Compound	System	Theory	Remark	Result
amorphous SiO2 with 4.1 OH per nm²	bis(tert-butylimido)bis(dimethylamido)molybdenum adsorbed on a full inhibitor layer of (dimethylamino)trimethylsilane (bound by SiMe3(NMe2) + H* → SiC3H9* + C2H7N; 2.8 per nm²), 1.45 nm² cell	transition-state theory on HSE06-D3(BJ)//r2SCAN+rVV10	not checked against measurements; one patch of a glass that a learned potential made; the slab has a lower form; with estimated vibrations	log10 of the molecular desorption rate constant in s⁻¹ at 150 °C 12.3
amorphous Si3N4 with 4.3 NH2 and 4.3 NH per nm²	(cyclopentadienyl)tris(dimethylamido)hafnium adsorbed on a full inhibitor layer of 1,2,4-triazole (bound by triazole + NH2* → C2H2N3* + NH3; 3.4 per nm²), 1.16 nm² cell	transition-state theory on ωB97M-V//r2SCAN+rVV10	not checked against measurements; one patch of a glass that a learned potential made; the slab has a lower form; with estimated vibrations	log10 of the molecular desorption rate constant in s⁻¹ at 150 °C 10.0; log10 of the molecular desorption rate constant in s⁻¹ at 250 °C 12.1
bare Ru(0001) surface	methoxo(methyl)bis(methylcyclopentadienyl)hafnium adsorbed on a full inhibitor layer of (dimethylamino)trimethylsilane (bound by SiMe3(NMe2) → SiC5H14N* + ½ H2; 1.9 per nm²), A = 1.57 nm² per cell	transition-state theory on r2SCAN+rVV10	not checked against measurements; with estimated vibrations	log10 of the molecular desorption rate constant in s⁻¹ at 150 °C 11.9
bare W(110) surface	HfI4 adsorbed on a full inhibitor layer of acetic acid (bound by AcOH → C2H3O2* + ½ H2; 7.4 per nm²), less one molecule per cell,, A = 1.48 nm² per cell	transition-state theory on r2SCAN+rVV10	not checked against measurements; with estimated vibrations	log10 of the molecular desorption rate constant in s⁻¹ at 150 °C 12.6
bare TiN(100)	MoO2Cl2 adsorbed on a full inhibitor layer of benzotriazole (bound by benzotriazole → C6H4N3* + ½ H2; 5.0 per nm²), less one molecule per cell,, 1.78 nm² cell	transition-state theory on optB88-vdW//r2SCAN+rVV10	not checked against measurements; it binds more strongly between the inhibitors; its electronic state is in doubt; with estimated vibrations	log10 of the molecular desorption rate constant in s⁻¹ at 250 °C 12.9
a-Al2O3 (F coverage: 7.2 nm⁻²)	full inhibitor layer of (dimethylamino)trimethylsilane (bound by SiMe3(NMe2) → SiMe3(NMe2)*), in-plane cell area 1.11 nm², areal density of 0.9 molecules/nm²	transition-state theory on HSE06-D3(BJ)//r2SCAN+rVV10	r2SCAN+rVV10 missed its lab check on layers' densities and losses; one more molecule would fit; one patch of a glass that a learned potential made; the slab has a lower form	log10 of the molecular desorption rate constant in s⁻¹ at 150 °C -1.2; log10 of the molecular desorption rate constant in s⁻¹ at 250 °C 2.9; log10 of the molecular desorption rate constant in s⁻¹ at 350 °C 5.6; log10 of the molecular desorption rate constant in s⁻¹ at 450 °C 7.5
amorphous HfO2 with 6.7×10¹⁴ OH/cm²	tetrakis(dimethylamido)hafnium adsorbed on a full inhibitor layer of 1,2,4-triazole (bound by triazole + OH* → C2H2N3* + H2O; 4.2 per nm²), less one molecule per cell,, A = 1.19 nm² per cell	transition-state theory on optB88-vdW//r2SCAN+rVV10	not checked against measurements; one patch of a glass that a learned potential made; with estimated vibrations	log10 of the molecular desorption rate constant in s⁻¹ at 150 °C 11.0
Si(100)-2×1:H, with a single H on every dimer atom	GeCl4 adsorbed, A = 1.18 nm² per cell	transition-state theory on ωB97M-V//r2SCAN+rVV10	not checked against measurements	log10 of the molecular desorption rate constant in s⁻¹ at 150 °C 11.9; log10 of the molecular desorption rate constant in s⁻¹ at 250 °C 12.7
bare Cu(111) surface	MoO2Cl2 adsorbed on a full inhibitor layer of butylphosphonic acid (bound by BuPO3H2 → PC4H10O3* + ½ H2; 5.4 per nm²), less one molecule per cell,, A = 1.48 nm² per cell	transition-state theory on r2SCAN+rVV10	not checked against measurements; the reference layer relaxed to a lower form; with estimated vibrations	log10 of the molecular desorption rate constant in s⁻¹ at 250 °C 12.5